Simulation summary

- Al2In2NP2As (space group Pm): r2SCAN mean Al NN distance 1.898 Å, mean In NN distance 2.405 Å
- Ac2AlInTe4 (space group Pm): r2SCAN mean Al NN distance 2.706 Å, mean In NN distance 2.867 Å